Simulation summary

## IrAl in Pm-3m, cubic, Cl at an interstitial site (Cl<sub>i</sub>), energetically preferred site, Cl with 2 Al and 2 Ir neighbors
r2SCAN results
remark: the real crystal is probably full of vacancies, unlike this ideal one
smallest ħω of the three localized Cl modes in a rigid host lattice: 46 meV
Cl LVM energy (middle of 3 modes, fixed host): 56 meV
energy of the highest of the three local vibrational modes of Cl in a frozen host lattice: 57 meV

## RuSi (ruthenium monosilicide) in Pm-3m, cubic, chlorine trapped by the silicon vacancy, Cl coordinated by 8 Ru and 6 Si
r2SCAN results
smallest ħω of the three localized Cl modes in a rigid host lattice: 26 meV
Cl LVM energy (middle of 3 modes, fixed host): 26 meV
energy of the highest of the three local vibrational modes of Cl in a frozen host lattice: 26 meV